Calculated properties

[r²SCAN+rVV10] Au5Ba2Sb3 in Ibam, No. 72: mean Bader basin volume (Ba) = 26.4 Å³, mean Bader basin volume (Au) = 25.4 Å³, mean Bader basin volume (Sb) = 25.3 Å³